Formula & Case & Method & Remark & Result \\
\hline
gaseous MnO(OH)2 & name: dihydroxooxomanganese & ωB97M-V//ωB97X-D3(BJ) & not checked against measurements; the double hybrid and the other functionals disagree & vertical first electron affinity 1.45 eV \\
gaseous GaMeI & name: iodo(methyl)gallium & B2GP-PLYP-D3(BJ)//ωB97X-D3(BJ) & not checked against measurements; probably a little low, as the bonds to iodine come out too short & vertical first electron affinity 1.42 eV; E(neutral) − E(anion) at the anion's equilibrium geometry 2.41 eV \\
gaseous Hhfac & name: hexafluoroacetylacetone (enol) & B2GP-PLYP-D3(BJ)//ωB97X-D3(BJ) & not checked against measurements & vertical first electron affinity 1.00 eV; E(neutral) − E(anion) at the anion's equilibrium geometry 1.94 eV \\
gaseous TiCl3(NH3) & name: amminetrichlorotitanium & ωB97M-V//ωB97X-D3(BJ) & not checked against measurements & vertical first electron affinity 0.92 eV; adiabatic electron affinity (AEA) 1.56 eV; E(neutral) − E(anion) at the anion's equilibrium geometry 2.07 eV \\
gaseous Zr(NH2) & name: amidozirconium & r2SCAN-D4//ωB97X-D3(BJ) & not checked against measurements; a ground state's spin is unsure; not a one-electron transition, so may not be a spectrum's first strong band & vertical first electron affinity 0.51 eV \\
gaseous TiFCl & name: chlorofluorotitanium & PBE0-D3(BJ)//ωB97X-D3(BJ) & not checked against measurements & vertical first electron affinity 0.97 eV \\
gaseous MnI3 & name: manganese triiodide & ωB97M-V//ωB97X-D3(BJ) & not checked against measurements; spin-contaminated; probably a little low, as the bonds to iodine come out too short & vertical first electron affinity 3.40 eV \\
gaseous Cr(CO)4 & name: tetracarbonylchromium & r2SCAN-D4//ωB97X-D3(BJ) & not checked against measurements & vertical first electron affinity 1.69 eV; adiabatic electron affinity (AEA) 2.01 eV; E(neutral) − E(anion) at the anion's equilibrium geometry 2.13 eV \\
gaseous WCl5(SH) & name: pentachloro(sulfanyl)tungsten & ωB97M-V//ωB97X-D3(BJ) & not checked against measurements; far from the other functionals & vertical first electron affinity 3.98 eV; adiabatic electron affinity (AEA) 4.31 eV; E(neutral) − E(anion) at the anion's equilibrium geometry 4.52 eV \\
gaseous SnBr3I & name: tribromoiodotin & CCSD(T)//ωB97X-D3(BJ) & not checked against measurements; probably a little low, as the bonds to iodine come out too short & vertical first electron affinity 1.59 eV; E(neutral) − E(anion) at the anion's equilibrium geometry 3.30 eV \\
gaseous SnHI & name: hydridoiodotin & CCSD(T)//ωB97X-D3(BJ) & not checked against measurements; probably a little low, as the bonds to iodine come out too short & vertical first electron affinity 1.40 eV; E(neutral) − E(anion) at the anion's equilibrium geometry 1.60 eV \\
gaseous CrS2 & name: chromium disulfide & ωB97M-V//ωB97X-D3(BJ) & not checked against measurements; the double hybrid and the other functionals disagree; spin-contaminated & vertical first electron affinity 3.12 eV; adiabatic electron affinity (AEA) 3.38 eV \\
gaseous PhCHO & name: benzaldehyde & r2SCAN-D4//ωB97X-D3(BJ) & not checked against measurements & vertical first electron affinity 0.32 eV; E(neutral) − E(anion) at the anion's equilibrium geometry 0.74 eV \\
gaseous NiOF & name: fluorooxonickel & B2GP-PLYP-D3(BJ)//ωB97X-D3(BJ) & not checked against measurements & vertical first electron affinity 2.64 eV; adiabatic electron affinity (AEA) 2.64 eV; E(neutral) − E(anion) at the anion's equilibrium geometry 3.54 eV \\
gaseous ReOCl & name: chlorooxorhenium & B2GP-PLYP-D3(BJ)//ωB97X-D3(BJ) & not checked against measurements; spin-contaminated & vertical first electron affinity 1.75 eV \\
gaseous Ru(OMe) & name: methoxoruthenium & r2SCAN-D4//ωB97X-D3(BJ) & not checked against measurements; not a one-electron transition, so may not be a spectrum's first strong band & vertical first electron affinity 0.82 eV \\
gaseous PtF & name: platinum monofluoride & B2GP-PLYP-D3(BJ)//ωB97X-D3(BJ) & not checked against measurements & vertical first electron affinity 2.38 eV; adiabatic electron affinity (AEA) 2.38 eV \\
gaseous Ru(CNMe) & name: (methyl isocyanide)ruthenium & ωB97M-V//ωB97X-D3(BJ) & not checked against measurements; spin-contaminated & vertical first electron affinity 0.29 eV \\
gaseous PtO2 & name: platinum dioxide & r2SCAN-D4//ωB97X-D3(BJ) & not checked against measurements & vertical first electron affinity 2.43 eV; adiabatic electron affinity (AEA) 2.73 eV \\
gaseous SnClI2 & name: chlorodiiodotin & CCSD(T)//ωB97X-D3(BJ) & not checked against measurements; probably a little low, as the bonds to iodine come out too short & vertical first electron affinity 3.21 eV; E(neutral) − E(anion) at the anion's equilibrium geometry 4.18 eV \\
gaseous BH2Br & name: bromoborane & CCSD(T)//ωB97X-D3(BJ) & not checked against measurements & vertical first electron affinity 0.01 eV; adiabatic electron affinity (AEA) 0.25 eV; E(neutral) − E(anion) at the anion's equilibrium geometry 0.78 eV \\
gaseous ZrF4(OH2) & name: aquatetrafluorozirconium & ωB97M-V//ωB97X-D3(BJ) & not checked against measurements & vertical first electron affinity 0.02 eV; EA_ad (anion is a loosely bound fragment complex) 0.31 eV; anion VDE (anion is a weakly bound complex of fragments) 2.34 eV \\
gaseous WI3 & name: tungsten triiodide & CCSD(T)//ωB97X-D3(BJ) & not checked against measurements; probably a little low, as the bonds to iodine come out too short & vertical first electron affinity 1.93 eV; E(neutral) − E(anion) at the anion's equilibrium geometry 2.63 eV \\
gaseous IrS2 & name: iridium disulfide & r2SCAN-D4//ωB97X-D3(BJ) & not checked against measurements; lacks the spin-orbit correction & vertical first electron affinity 2.59 eV \\
gaseous FeBr2 & name: iron dibromide & B2GP-PLYP-D3(BJ)//ωB97X-D3(BJ) & not checked against measurements; spin-contaminated & vertical first electron affinity 2.12 eV; adiabatic electron affinity (AEA) 2.12 eV; E(neutral) − E(anion) at the anion's equilibrium geometry 2.15 eV \\
gaseous Mo(dmae) & name: (2-dimethylaminoethoxo)molybdenum & CCSD(T)//ωB97X-D3(BJ) & not checked against measurements; spin-contaminated & vertical first electron affinity 0.28 eV \\
gaseous IrO2(OH) & name: hydroxodioxoiridium & PBE0-D3(BJ)//ωB97X-D3(BJ) & not checked against measurements & vertical first electron affinity 1.85 eV; adiabatic electron affinity (AEA) 2.25 eV; E(neutral) − E(anion) at the anion's equilibrium geometry 2.54 eV \\
gaseous Mo(PhEt)(CO) & name: carbonyl(ethylbenzene)molybdenum & B2GP-PLYP-D3(BJ)//ωB97X-D3(BJ) & not checked against measurements; an electronic state is unsure & vertical first electron affinity 0.57 eV \\
gaseous SiBr2 & name: dibromosilylene & CCSD(T)//ωB97X-D3(BJ) & not checked against measurements & vertical first electron affinity 1.17 eV; adiabatic electron affinity (AEA) 1.45 eV; E(neutral) − E(anion) at the anion's equilibrium geometry 1.65 eV \\
gaseous C5F10O & name: perfluoro(3-methyl-2-butanone) & r2SCAN-D4//ωB97X-D3(BJ) & not checked against measurements & vertical first electron affinity 0.87 eV; E(neutral) − E(anion) at the anion's equilibrium geometry 2.42 eV \\
gaseous WO(NMe2) & name: (dimethylamido)oxotungsten & B2GP-PLYP-D3(BJ)//ωB97X-D3(BJ) & not checked against measurements & vertical first electron affinity 1.05 eV \\
gaseous CoH(CO)3 & name: tricarbonylhydridocobalt & CCSD(T)//ωB97X-D3(BJ) & not checked against measurements & vertical first electron affinity 1.00 eV \\